First-principles data

With HSE06, we obtain for the (010) surface plane of orthorhombic Mo3Ti in Cmmm, orthorhombic (4.5 Å film) an electron work function of 4.61 eV.
With GW (G0W0@r²SCAN), we obtain for orthorhombic ordered Pb4MgTe2.5S0.5Se2 in Amm2, orthorhombic a theoretical E_gap of 0.77 eV.
With WC, we obtain for Cu2Sn in P4/nmm (remark: doubtful) a density of states N(E) averaged over approximately E_F ± 0.4 eV of 0.320 states/eV per atom.
Calculations on the (100) surface of Tl2ZnF4 in I4/mmm (10.3 Å film) with LDA yield an E_vac − E_VBM of 6.24 eV.
With r2SCAN, we obtain for a Ga atom occupying a B lattice site in hexagonal BCaNi3Pd in P6/mmm, hexagonal (1 in 6) a density of states N(E) averaged over approximately E_F ± 0.4 eV of 0.554 states/eV per atom.
With PBEsol, we obtain for the (100) surface plane of tetragonal FGaMoO4 in P4/nmm, tetragonal (10.2 Å film) an E_vac − E_VBM of 7.94 eV.
Calculations on a C atom occupying a Ge lattice site (next to 4 Si) in tetragonal ordered Sn0.25Si0.25Ge0.5 in P-4m2, tetragonal (1 in 16) with PBEsol yield an energy of substitution of 1.91 eV.
With r²SCAN+D3(BJ), we obtain for a neutral S vacancy defect (3-fold site) in trigonal As2Bi4S3 in P-3m1, trigonal (36-atom cell) a mean outward relaxation of the nearest neighbours around the defect of -0.035 angstrom and a maximum displacement of a host atom from its unrelaxed position of 0.146 angstrom.
With PBEsol, we obtain for a neutral interstitial O atom in trigonal Cd5HgSe4Te2 in P3m1, trigonal (36-atom cell, from the pure elements) a ΔE_f of -0.28 eV.
Calculations on triclinic Bi2Sb3TeY6 in P-1, triclinic with r2SCAN yield a cell length a of 4.412 angstrom, a unit cell dimension b of 8.834 angstrom and a lattice parameter c of 9.867 angstrom.
With TM, we obtain for an Al atom occupying a Ni lattice site (site 6 of 8) in orthorhombic Co4Fe3MnNi8 in Pmm2, orthorhombic (12.5% Al) (remark: doubtful) a density of states N(E) averaged over approximately E_F ± 0.4 eV of 0.886 states/eV per atom, a degree of spin polarisation around E_F of -45.45 %, a total magnetization of the cell of 12.83 μ_B and a maximum atom-resolved spin moment of 3.274 μ_B.
Calculations on the (101) surface of La2Cu2Ga in P4/mbm (7.0 Å film) with r²SCAN+D4 yield a surface energy σ of 1.14 J/m².
With r²SCAN+D3(BJ), we obtain for a vanadium atom occupying a Nb lattice site in 1T-niobium disulphide (1 in 9) an energy of substitution of 0.20 eV.
With r2SCAN, we obtain for a neutral Rh antisite on the Ir site in orthorhombic IrMo2Rh5 in Amm2, orthorhombic (32-atom cell) a mean outward relaxation of the nearest neighbours around the defect of 0.001 angstrom and a maximum displacement of a host atom from its unrelaxed position of 0.010 angstrom.
With r2SCAN, we obtain for a Ge atom occupying a Si lattice site (next to 1 Rh, 1 Si and 7 Y) in triclinic RhSi3Y3 in P-1, triclinic (1 in 12) a cell length a of 4.227 angstrom, a unit cell dimension b of 5.701 angstrom, a lattice parameter c of 12.89 angstrom, a mean distance between the dopant and its 9 nearest neighbours of 2.926 angstrom and a relative variation of the volume per atom of 0.341 %.
Calculations on triclinic As2OS2 in P1, triclinic with r²SCAN+D3(BJ) yield a cell length a of 4.377 angstrom, a unit cell dimension b of 5.484 angstrom and a lattice parameter c of 8.744 angstrom.